{"compound": "Mn impurity at the Σ9 (114)[1-10] symmetric tilt grain boundary in face-centered cubic Ir", "system": "on an Ir site at a distance of 0.5 Å from the grain boundary plane, 1 solute atom per 1.25 nm² of boundary", "method": "r²SCAN", "remark": "this method missed its lab check", "segregation energy from a substitutional site in bulk Ir (negative if bound) [eV]": -0.22}